1. RuIn3 (space group P42/mnm), (100) surface, 10.5 Å film: DFT-r2SCAN work function 4.07 eV
2. Ti2Ag (space group I4/mmm), Cu substituting for Ag, 1 in 9: DFT-PBEsol density of states within about 0.4 eV of the Fermi level 0.817 states/eV per atom
3. CaAgAl6 (space group P4/mmm), Vac_Ca⁰, relative to the pure elements, supercell of 32 atoms: DFT-PBEsol defect formation energy 2.65 eV
4. CsCl-type VRu, Pb_V, 1-in-16 replacement: DFT-HSE06 substitution energy 1.21 eV
5. Cs2NbClI5 (space group I4mm), K_Cs, K doping level: 25%: DFT-r2SCAN lattice constant a 8.269 Å, lattice constant c 11.05 Å, mean distance from the doped site to its 12 nearest neighbours 4.024 Å, change in volume per atom -1.887 %
6. La4ZrSc3Bi2Sb2 (space group C2): DFT-PBEsol volume 28.1 Å³ per atom
7. TiFe3C (space group Pm-3m), Nb substituting for Ti, 1 in 8: DFT-r2SCAN substitution energy 0.76 eV
8. BeCdSe2 (space group I-42d): SCAN hole mass (harmonic mean over directions) 0.418 m_e
9. Cr3CoTe8 (space group C2/m): DFT-r2SCAN (remark: doubtful: it includes the strain energy of another functional's geometry) energy of formation -0.28 eV per atom
10. PdCuAu3 (space group Cm): DFT-r2SCAN (remark: doubtful) energy of mixing from PdCu4 and PdAu4 in the I4/m structure -5.604 meV/atom
11. Ca2Au2Al (space group C2/c): r²SCAN+SOC (remark: doubtful: it includes the strain energy of another functional's geometry) energy of formation -0.76 eV per atom
12. Mo2P3 (space group C2/m): PET-OMat-S (machine-learned potential) volume 15.7 Å³ per atom
13. HfZrSSe3 (space group P3m1), O_i⁰, relative to the pure elements, supercell of 48 atoms: rVV10 defect formation energy -1.79 eV
14. MgTi4InN2 (space group P-6m2), (11-20) surface, 6.1 Å film: DFT-r2SCAN surface energy 1.94 J/m²
15. Au3Ag8 (space group C2/m): AM05 density of states within about 0.4 eV of the Fermi level 0.258 states/eV per atom
16. (11-20) Ta2NbWC2 surface (space group P3m1), 7.7 Å thick: DFT-r2SCAN calculated band gap 0.00 eV
17. alpha-PbO2-type SnO2, Mn_Sn, Mn doping level: 25%: DFT-PBEsol net spin moment of the cell 3 μB, largest spin moment on one atom 2.493 μB
18. (110) YHf4Ru5 surface (space group P4/mmm), 9.1 Å thick: r²SCAN+SOC (remark: doubtful: it includes the strain energy of another functional's geometry) surface energy 2.38 J/m²
19. (001) Sc4FeTe surface (space group C2/c), 10.1 Å thick: DFT-r2SCAN surface energy 1.35 J/m²
20. (11-20) CoPd2Ni surface (space group R3m), 4.0 Å thick: DFT-PBEsol surface energy 2.14 J/m²
21. (110) MgAuSb surface (space group F-43m), 13.7 Å thick: DFT-HSE06 calculated band gap 0.00 eV
22. Ta3MoC4 (space group Pm-3m): PET-MAD-S 1.6 (machine-learned potential) energy of formation -0.52 eV per atom
23. VTaC2 (space group P4mm), neutral vanadium-on-Ta antisite (site 2 of 3), relative to the pure elements, supercell of 48 atoms: DFT-PBEsol defect formation energy 0.27 eV
24. (11-20) Ru3Ni surface (space group P-6m2), 4.0 Å thick: optB86b-vdW work function 4.66 eV
25. CoPt2Cu (space group I4/mmm): DFT-PBEsol net moment 0.63 μB per atom
26. (001) Y2Ta2C3 surface (space group C2/m), 16.3 Å thick: DFT-HSE06 calculated band gap 0.00 eV
27. TiV2Mo (space group F-43m), Ag_Mo, Ag doping level: 25%: DFT (LDA) density of states within about 0.4 eV of the Fermi level 1.370 states/eV per atom
28. In2Ga3Al3Sb8 (space group P1), O_i⁰, 32 atoms per supercell: SCAN+rVV10 calculated widest gap near the Fermi level 0.203 eV, calculated gap between filled and empty levels 0.203 eV
29. GaAl3P2As2 (space group Amm2), Vac_As⁰, relative to the pure elements, supercell of 32 atoms: DFT (LDA) (remark: doubtful: it includes the strain energy of another functional's geometry) defect formation energy 3.90 eV
30. Ag5Pb2O6 (space group P-31m): optB88-vdW density of states within about 0.4 eV of the Fermi level 0.110 states/eV per atom
31. KReCl4F2 (space group I4/mmm): DFT-PBEsol volume 33.0 Å³ per atom
32. SrCaSiGeN2 (space group Pm): DFT-PBEsol mean distance from Ge to its nearest neighbour 1.848 Å, mean distance from Si to its nearest neighbour 1.708 Å